compound & symmetry & case & method & result & measured \\
\hline
C15 ZrCo2 & Fd-3m & - & r2SCAN & unit-cell parameter a 6.839 angstrom; ρ 8.685 g/cc; mean NN distance 2.557 angstrom & a = 6.901 Å (MgCu2 (C15) type), density = 8.46 g/cm³ \\
BaPdP & P63/mmc & on the lattice of BaCuP & PBEsol & computed E_gap 0.00 eV & - \\
Tl2At3 & I4_1/amd & - & PBEsol & unit-cell parameter a 6.653 angstrom; cell length c 17.82 angstrom; ρ 8.750 g/cc; mean NN distance 3.408 angstrom & - \\
RbNaCdO2 & C2/m & - & r2SCAN+D3(BJ) & formation energy from the elements -1.32 eV/atom & - \\